{"formula": "gaseous Ta(OMe)3⁺", "case": "doublet, cation of: trimethoxotantalum", "xc": "ωB97X-D3(BJ)", "Ta-O distance (center to ligand) [Å]": 1.827, "O-Ta-O angle [degrees]": 120}
{"formula": "clean Mo(110)", "case": "tris(dimethylamino)(methyl)silane adsorbed, supercell area of 1.12 nm²", "xc": "rev-vdW-DF2//r²SCAN+rVV10", "remark": "this method missed its lab check on desorption", "molecular adsorption energy (negative if bound) [eV]": -1.45}
{"formula": "amorphous In-Ga-Zn-O (In:Ga:Zn = 5:1:3)", "case": "O atom (neighbours Ga at 1.86 Å (which has 4 O), In at 2.10 Å (5 O), In at 2.27 Å (6 O); 2.73 Å from the defect) at an O vacancy (charge +2; the missing O was bonded to 1 In, 1 Ga and 2 Zn; nearest metals Zn at 2.0 Å, Zn at 2.3 Å, In at 2.6 Å, Ga at 2.9 Å and Ga at 3.2 Å)", "xc": "HSE06 ΔSCF on r²SCAN geometries", "remark": "not checked against measurements; a learned potential made the glass; includes a lasting rearrangement of the glass; without the cell's charged background, about 0.2 eV higher per unit of positive charge", "core-level O 1s binding-energy shift (relative to its element's mean in the defect-free film) [eV]": -0.16}
{"formula": "hydrolytic Si–O cleavage facilitated by aqueous H2PO4⁻ in a Si(OH)2F-OSi(OH)3 cluster representing SiO2", "case": "3 added explicit waters, c(etchant) = 1 mol/L, along the associative path", "xc": "B3LYP-D4/C-PCM", "remark": "this method missed its lab check", "Gibbs energy rise at 25 °C (between the two points that set ωB97M-V's barrier) [kJ/mol]": 69.7}
{"formula": "monoclinic HfO2", "sg": "P2_1/c, #14", "case": "interstitial palladium (Pd_i)", "xc": "r²SCAN with HSE06 band edges", "remark": "a lower state may be missing; a further charge may be stable", "highest stable charge [e]": 2, "lowest stable charge [e]": -2}
{"formula": "Nb", "sg": "Im-3m", "case": "r2SCAN structure", "xc": "r²SCAN + Boltzmann transport with a constant relaxation time", "remark": "this method missed its lab check on Hall coefficients for a constant mean free path", "ordinary weak-field Hall coefficient at 295 K (negative if electron-like) [×10⁻¹⁰ m³/C]": 0.791}
{"formula": "gas-phase reaction of NbCl5 with HN(CH3)2 to form Nb(N(CH3)2)Cl4 by proton transfer and HCl elimination", "xc": "r²SCAN-D4//ωB97X-D3(BJ)", "remark": "the same calculation in ωB97M-V missed its lab check on transition metals' reaction enthalpies", "reaction enthalpy at 298 K [kJ/mol]": -0.4}
{"formula": "AlCl3* on Al-terminated RuAl(100)", "xc": "detailed balance with unit sticking on rev-vdW-DF2", "remark": "this method missed its lab check on binding energies", "log10 of the desorption rate constant in s⁻¹ (200 °C)": -9.3, "log10 of the desorption rate constant in s⁻¹ (300 °C)": -4.8, "log10 of the desorption rate constant in s⁻¹ (400 °C)": -1.6}
{"formula": "the reaction OH* → H* + O* on Al/Sc-terminated Al3Sc(111)", "xc": "r²SCAN+rVV10//rev-vdW-DF2", "remark": "the same calculation in rev-vdW-DF2 missed its lab check", "activation barrier from the adsorbed reactant [eV]": 1.01}
{"formula": "amorphous In-Zn oxide (In:Zn = 1:5)", "case": "Zn atom (bonded to 4 O; 2.28 Å from the defect) at interstitial H (charge -1; as H on metal; nearest metals Zn at 1.7 Å, Zn at 1.9 Å, Zn at 2.3 Å, Zn at 2.6 Å and Zn at 3.1 Å)", "xc": "LAK on r²SCAN geometries", "remark": "such values missed their lab check; a learned potential made the glass; usually not the lowest form at this charge", "quadrupole coupling C_Q of ⁶⁷Zn [MHz]": 12.6}
{"formula": "heavily doped InAs (F-43m) with 3.7% substitution of As by S ([S] = 6.6×10²⁰ cm⁻³)", "case": "ordered doping with neutral centers, lattice parameters constrained to undoped r2SCAN+rVV10 values, excluding spin-orbit coupling", "xc": "r2SCAN", "remark": "not checked against measurements", "band velocity relative to the undoped band's (corrected for the array's band folding, at the Fermi surface)": 0.97, "spectral weight kept by the unfolded band (at the Fermi surface) [%]": 89, "share of the band on S (at the Fermi surface) [%]": 2.5, "share of the band on the replaced atom before doping (at the Fermi surface) [%]": 1.4}
{"formula": "α-quartz SiO2", "case": "phosphorus–hafnium complex (P_Si–Hf_Si), charge +1, atom: O with 1 P at 1.51 Å and 1 Hf at 2.00 Å, 1.5 Å from the defect", "xc": "r²SCAN ΔSCF", "remark": "such values missed their lab check", "core-level O 1s binding-energy shift (relative to the perfect crystal) [eV]": 1.64, "initial-state part of the O 1s shift (relative to the perfect crystal) [eV]": 1.94, "final-state (screening) part of the O 1s shift (relative to the perfect crystal) [eV]": -0.30}
{"formula": "RuC", "sg": "P-6m2", "xc": "r²SCAN+rVV10//rev-vdW-DF2", "remark": "not checked against measurements; has imaginary modes", "harmonic free energy of formation at 200 °C [eV/atom]": 0.537, "harmonic free energy of formation at 300 °C [eV/atom]": 0.531, "harmonic free energy of formation at 400 °C [eV/atom]": 0.523}
{"formula": "gaseous Ti(MeCp)Br3", "case": "name: tribromo(methylcyclopentadienyl)titanium", "xc": "ωB97X-D3(BJ)", "shortest Ti-C distance (center to ligand) [Å]": 2.313, "longest Ti-C distance (center to ligand) [Å]": 2.324, "Ti-Br distance (center to ligand) [Å]": 2.362, "smallest Br-Ti-Br angle [degrees]": 103, "largest Br-Ti-Br angle [degrees]": 104, "Br-Ti-MeCp angle [degrees]": 115}
{"formula": "the reaction RhF5* + AlH3F* → RhHF5* + AlH2F* on Rh(111)", "xc": "harmonic transition-state theory on optB88-vdW//rev-vdW-DF2", "remark": "the same calculation in rev-vdW-DF2 missed its lab check on barriers; a bond is so stretched that an adsorbate may be little more than its pieces; a much lower path may exist; only an estimate, as no saddle converged; further bonds break past the saddle", "log10 of the backward rate constant in s⁻¹ (300 °C, per site at unit coverages)": 3.0}
{"formula": "reaction AlH3(N(CH3)3)* → AlH3* + N(CH3)3* on Al/Ni-terminated NiAl(110) precovered with 3.7 (Cp) per nm²", "case": "A = 1.64 nm²", "xc": "RPBE//rev-vdW-DF2", "remark": "only an estimate, as no saddle converged; the reactant is unbound in this method, so this means little; the top lies below the separated reactants or products", "activation barrier from the adsorbed reactant [eV]": -0.17}
{"formula": "zinc- and silicon-codoped wurtzite GaN, with 12.5% and 12.5% of cation sites occupied, respectively", "case": "σ = 0, single SQS configuration, Ga36Zn6Si6N48", "xc": "r2SCAN", "remark": "not checked against measurements", "static permittivity perpendicular to c (at fixed strain)": 10.01, "static permittivity along c (at fixed strain)": 11.08}
{"formula": "InGaZnO4 (amorphous, low density, 4.75 g/cm³)", "case": "O atom (bonded to 1 In, 1 Ga and 2 Zn at 1.85 to 2.20 Å), melt-quench model no. 5, without defects", "xc": "r²SCAN with semicore states", "remark": "such values missed their lab check; a learned potential made the glass", "quadrupole coupling C_Q of ¹⁷O [MHz]": -2.80}
{"formula": "amorphous Ga-Zn mixed oxide with a molar Ga-to-Zn ratio of 1:1", "case": "O atom (neighbours Ga at 1.87 Å (which has 4 O), Ga at 1.88 Å (4 O), Zn at 2.00 Å (3 O); 3.35 Å from the defect) at an O vacancy holding one H (charge 0; as H on metal; the missing O was bonded to 2 Ga and 1 Zn; nearest metals Ga at 1.8 Å, Zn at 2.0 Å, Ga at 2.9 Å, Zn at 3.0 Å and Zn at 3.1 Å)", "xc": "LAK on r²SCAN geometries", "remark": "not checked against measurements; a learned potential made the glass; this form is never the stable one in HSE06", "isotropic ¹⁷O hyperfine coupling [MHz]": -65.3, "principal ¹⁷O hyperfine value (smallest in size) [MHz]": -55.7, "principal ¹⁷O hyperfine value (middle in size) [MHz]": -55.8, "principal ¹⁷O hyperfine value (largest in size) [MHz]": -84.2}
{"formula": "sphalerite-type Al0.75Sc0.25N with 12.5% Mg occupancy of the cation sites and a compensating vacancy fraction of 4.17% on the N sites", "case": "σ = 0, single SQS configuration, Al30Sc12Mg6N46", "xc": "PBEsol", "remark": "not checked against measurements", "energy relative to the wurtzite phase [meV per formula unit]": 106.3}
{"formula": "SiCl2I2(a) → SiCl2I(a) + I(a) on the Si-terminated (10-12) face of TaSi2", "xc": "RPBE//rev-vdW-DF2", "energy of the transition state relative to the gas-phase reactant [eV]": 0.64}
{"formula": "polar orthorhombic (Pca21) HfO2 with Sc on 9.38% of the cation sites and P on 9.38% of the cation sites", "case": "stress-free, one quasi-random Hf26Sc3P3O64 cell, single domain, axis 1 the long one and 3 along the polarization as counted from fluorite", "xc": "HSE06", "remark": "not checked against measurements; functionals disagree widely", "piezoelectric constant d33 [pm/V]": 1.0, "piezoelectric constant d33,f of a clamped film (along c) [pm/V]": -1.27}
{"formula": "amorphous In-Ga-Zn-O (In:Ga:Zn = 1:1:4)", "case": "In atom (with a share of the trapped electrons; neighbours O at 2.12, 2.16, 2.29 and 2.36 Å; nearest metal Zn at 2.80 Å; 4.91 Å from the defect) at an O vacancy holding one H (charge -1; as H on metal; the missing O was bonded to 4 Zn; nearest metals Zn at 1.9 Å, Zn at 2.1 Å, Zn at 2.1 Å, Zn at 2.8 Å and Zn at 3.0 Å)", "xc": "HSE06 on r²SCAN geometries", "remark": "such values missed their lab check, which had only other elements; a learned potential made the glass; it may ionize in a larger cell; metals trap two of the electrons, and in HSE06 such forms are almost never as stable as charge +1", "quadrupole coupling C_Q of ¹¹⁵In [MHz]": -280, "field-gradient asymmetry η": 0.18}
{"formula": "gas-phase dissociation PtMe2(cod) → PtMe2 + cod", "case": "cod: 1,5-cyclooctadiene", "xc": "r²SCAN-D4//ωB97X-D3(BJ)", "remark": "not checked against measurements", "bond dissociation energy at 0 K [eV]": 2.63}